Task: estimate the HSE06 result for CuAg3 in P4/nmm (remark: doubtful: it includes the strain energy of another functional's geometry).
Answer: formation energy 0.04 eV per atom

Q: What does HSE06 give for Ga3V4Ta4Ge in P2/m?
A: The formation energy is -0.34 eV per atom.